Task: estimate the TASK result for the (100) surface plane of PbSnS2 [No. 59] (film 4.1 angstroms in thickness).
Answer: electron affinity (EA) 2.40 eV